Calculated properties

At the DFT-r2SCAN level, CrSi2-type WAl2 shows a (ρλ)_max (worst transport axis) of 23.0 ×10⁻¹⁶ Ω m².
According to DFT-r2SCAN, Fe2Co in I4/mmm, tetragonal has a mean Bader effective charge QB of Fe of 0.13 e and a mean Bader effective charge QB of Co of -0.25 e.
At the DFT-r2SCAN level, Na2Ru3O8 in C2/m, monoclinic shows an electron effective mass along [001] of 3.1 mₑ and an electron effective mass along [010] of 21 mₑ.
According to r2SCAN+rVV10, KTlAg2Cl6 in R3, rhombohedral has an energy above the convex hull of 33 meV/atom, a cohesive energy of 2.85 eV/atom, a D_calc of 4.27 g cm⁻³ and a formation energy per atom including spin-orbit coupling of -1.088 eV/atom.
According to r2SCAN+rVV10, tantalum ditelluride in C2/m, monoclinic has a single-crystal elastic constant C46 of 3.7 GPa.
At the DFT-HSE06 level, Na2HoYS4 in P2/m, monoclinic (remark: 4f levels left out) shows a calculated smallest direct gap of 3.24 eV.
At the r2SCAN with spin–orbit coupling level, Nb3Cl7 in Cmce, orthorhombic shows a valence-band spin-splitting energy of 0.00 meV, a spin-splitting coefficient αVB of 0.00 eV Å, a conduction band spin-splitting energy of 0.00 meV and a linear spin-splitting coefficient of the conduction band of 0.00 eV Å.
According to r2SCAN+rVV10, Ba7BiSb2O2 in I4/mmm, tetragonal has a plasma frequency ωp of 1.81 eV, a root-mean-square Fermi velocity of 3.26 ×10⁵ m/s, a ρλ of 50.9 ×10⁻¹⁶ Ω m², a minimum plasma frequency of 1.19 eV, a maximum plasma frequency of 2.06 eV and a figure of merit ρλ along the optimal transport axis of 39.8 ×10⁻¹⁶ Ω m².
At the r2SCAN shifted to the HSE06 gap level, thenardite-type cadmium orthosilicate shows a refractive index na at 589 nm of 1.88, a refractive index n along [010] at λ = 589 nm of 1.86 and a refractive index for 589 nm light polarised parallel to the c-axis of 1.92.
At the DFT-r2SCAN level, AcIr3Ge2 in P6/mmm, hexagonal shows a DOS(EF) (with SOC) of 0.23 per eV per atom.
At the DFT-r2SCAN level, PdAgAuIn in I-4m2, tetragonal shows a DOS(EF) (with SOC) of 0.35 per eV per atom.
According to DFT-r2SCAN, YZrCu2 in P4/mmm, tetragonal has a PDOS(EF) of yttrium 4d orbitals per eV per atom of Y of 0.91, a PDOS(EF) of zirconium 4d orbitals per eV per atom of Zr of 1.22 and a PDOS(EF) of copper 3d orbitals per eV per atom of Cu of 0.12.